With DFT-r2SCAN, we obtain for Os2Ti3Zn in P4/mmm a G of 116 GPa and an E-modulus of 292 GPa.